First-principles data

Q: What does r2SCAN+rVV10 give for SbF$_{5}$ (C2/c)?
A: The mass-specific isochoric heat capacity at 298 K is 0.551 J g⁻¹ K⁻¹.